Calculated properties

Formula  Symmetry  Functional  Result
(111)-oriented Pd3S surface  #63  r²SCAN  surface energy 1.15 J/m²
HgGa4Sb4Te  #8  HSE  computed band gap 0.62 eV